Calculated properties

formula, symmetry, system, functional, remark, result, lab value
calcium trisulfide, Aea2, "-2.25% biaxial strain parallel to (001), zero out-of-plane strain", r²SCAN+D3(BJ)-ATM, -, "energy relative to the unstrained cell 7.562 meV/atom; mean in-plane stress, positive in tension -2.595 GPa", -
MgCu2SiS4, Pmn2_1, "+1.5% biaxial strain parallel to (001), zero out-of-plane strain", PBEsol, -, "energy relative to the unstrained cell 4.670 meV/atom; mean in-plane stress, positive in tension 2.643 GPa", -
Na2HOCl, P2_1/m, -, r²SCAN+D3(BJ)-ATM, without LO-TO splitting, highest zone-center phonon 3787 cm⁻¹, -
calcium barium bromide (CaBa2Br6), R-3m, -, PBE0, -, theoretical band gap 5.95 eV, -
scandium aluminum carbide (Sc3AlC), P6_3/mmc, constrained to the Sc3AlO lattice, r2SCAN, doubtful, resistivity from phonons at 300 K (in the basal plane) 57.48 μΩ cm; resistivity from phonons at 300 K (along c) 49.48 μΩ cm; electron-phonon coupling constant λ 0.143; electrons' mean free path at 300 K 9.432 nm, -
MgAlB4, P6/mmm, 2 + 2 superlattice, r2SCAN, doubtful, resistivity from phonons at 300 K (along c) 5.700 μΩ cm, -
indium(III) oxide, R-3, strained +2.25% in shear between [11-20] and [1-100], DD-r²SCANH, -, theoretical band gap 3.69 eV, unstrained In2O3 (Ia-3): band gap 2.8 eV (indirect)
rubidium potassium oxide (RbKO), F-43m, -, LDA, -, Poisson's ratio (Hill average) 0.348; longitudinal speed of sound in a polycrystal 3.786 km/s; transverse speed of sound in a polycrystal 1.828 km/s; elastic Debye temperature 219.7 K, -